According to r²SCAN, AgScBaTeSe2 (space group Cmc21, no. 36) has an energy of formation of -1.55 eV/atom.
According to HSE, HfBa2S2Se2 (space group I4/mmm, no. 139) has a lowest optical phonon at the zone centre (negative if imaginary) of 57.54 cm⁻¹.